Calculated properties

| Crystal | Case | Theory | Remark | Result |
|---|---|---|---|---|
| S substituting for Si at the coincidence interface of tetragonal MoSi2(110) with O-terminated α-quartz SiO2(0001) | one solute atom per 1.59 nm², matched at 9:7 surface cells, rotated by 19°, SiO2 strained by 4.4% and 4% | PBEsol | not checked against measurements; an idealized interface, with no sites tried inside the SiO2; the partner has distorted | energy change on moving the solute from a substitutional site in bulk MoSi2 to the most stable segregation site -1.98 eV |
| W replacing Mo at the coincidence heterointerface of the tetragonal polymorph of MoSi2, (110) face, and the Ti-terminated (111) face of TiN | substituting for Mo 3.5 Å from the interface plane, one solute atom per 0.71 nm², matched at 4:9 surface cells, rotated by 0.1°, TiN strained by 0.9% and 0.6% | r²SCAN | not checked against measurements; an idealized interface, with no sites tried inside the TiN | energy change on moving the solute from a substitutional site in bulk MoSi2 to the segregation site 0.01 eV |